Computed values

[DFT (r2SCAN)] AuCa₂Sr (P4/mmm): mean density of states in a window of roughly ±0.4 eV centred on EF = 0.838 states/eV per atom
[PET-OMat-S (machine-learned potential)] MoV₂B₄ (Immm), (100) face, slab thickness = 7.5 Å: surface formation energy = 3.3 J/m²
[SCAN+rVV10] Mg3RhAg (Cmcm), neutral Mg vacancy (next to 2 Ag, 9 Mg and 3 Rh), 30-atom cell, from the pure elements (remark: doubtful: it includes the strain energy of another functional's geometry): formation energy = 2.1 eV
[r2SCAN+D3(BJ)] Bi₂BaLi₄ (R3̄m), (101̄0) face, slab thickness = 7.0 Å (remark: doubtful: the cells may differ in a second way, such as a distortion that only some of them made, so their differences needn't come from the stated change): ionisation energy = 2.9 eV
[DFT (r2SCAN)] Zn₄AuCa₅ (P4/mmm), (110) face, slab thickness = 5.1 Å: average nearest-neighbor distance = 2.873 Å, separation of the film's two opposite outermost atomic planes = 3.946 Å, minimum interatomic distance = 2.686 Å
[rev-vdW-DF2] Sr2HfS4 (Pbam), (100) surface, 14.6 Å film: ionisation energy = 5.4 eV
[DFT-PBEsol] La9ScSn2 (P4/mmm), Ga substituting for Sn, 1 in 4: substitutional energy = 1.0 eV
[hybrid DFT (HSE06)] ZnSr, (001)-oriented film, around 12 Å in thickness: work function Φ = 2.7 eV